{"formula": "orthorhombic Pca2₁ ZrO2", "case": "(011) film, -3% biaxial strain, homogeneous switching via Pbcm with O crossing the cation planes", "xc": "r2SCAN+rVV10", "remark": "this method missed its lab check; real films switch at far lower fields", "intrinsic switching field from the maximum slope of the energy path, forward [MV/cm]": 12.7, "Ec,int from the path's maximum slope, backward direction [MV/cm]": 12.7}
{"formula": "α-cristobalite SiO2 (101) with a trimethylsiloxy grafting density of 2.4 nm⁻² and a surface OH density of 2.4 nm⁻²", "case": "C atom (in C5H2F6O2; bonded to 3 F and C; one of 2 alike) of reacted hexafluoroacetylacetone (enol) (turned into C6H5F6O2 (with CH3 from the slab, on Si)), 0.61 nm⁻² coverage", "xc": "HSE06 ΔSCF on r2SCAN+rVV10 geometries", "remark": "not checked against measurements; one of several forms of this termination; other products may be lower", "C 1s BE shift relative to the free Hhfac molecule (C bonded to 3 F and C), 2-atom average [eV]": -1.71}
{"formula": "alpha-quartz GeO2", "sg": "P3121", "case": "C migration by the vacancy mechanism, path: the lowest for long-range travel, on O's site, paired with a vacancy of O, charge 0", "xc": "HSE06", "remark": "a rival form or path lies close; the supercell may bias an open shell's anisotropy; not checked against measurements", "strain derivative of the migration barrier for biaxial strain in the (001) plane (tensile positive) [meV/%]": 22, "min. dE_m/dε over orientations (uniaxial stress ∥ [100], tensile ε > 0) [meV/%]": 0, "max. dE_m/dε over orientations (uniaxial stress ∥ [100], tensile ε > 0) [meV/%]": 17}
{"formula": "Pt diffusion along the coincidence interface of Cu(111) with N-terminated WC-type TaN(0001)", "case": "matched at 4:3 surface cells, rotated by 30°, TaN strained by -0.6% and -0.6%", "xc": "RPBE", "remark": "the same calculation in r2SCAN missed its lab check; an idealized interface", "activation energy for diffusion along [-101] (including any defect formation energy) [eV]": 1.45, "activation energy for diffusion along [1-21] (including any defect formation energy) [eV]": 1.45, "change in diffusion activation energy from bulk to boundary (direction of lowest activation energy) [eV]": -0.60, "activation energy in the easiest direction minus the bulk value, plus the segregation energy [eV]": -0.63}